Computed values

[r2SCAN] Ta2C (#164), Zn dissolved, rich limits set by the pure elements or spontaneous vacancies, ignoring other compounds (remark: this method missed its lab check): equilibrium activation energy of diffusion by Ta vacancies, from its most stable site (Ta-rich) = 8.28 eV, equilibrium activation energy of diffusion by Ta vacancies, from its most stable site (C-rich) = 7.19 eV
[optB86b-vdW on r2SCAN geometries] TaN (#187), Rh dissolved, rich limits set by the pure elements or spontaneous vacancies, ignoring other compounds (remark: the same calculation in r2SCAN missed its lab check): equilibrium activation energy of diffusion by Ta vacancies, from its most stable site (Ta-rich) = 6.40 eV, equilibrium activation energy of diffusion by N vacancies, from its most stable site (Ta-rich) = 8.39 eV, equilibrium activation energy of diffusion by Ta vacancies, from its most stable site (N-rich) = 3.73 eV, equilibrium activation energy of diffusion by N vacancies, from its most stable site (N-rich) = 16.39 eV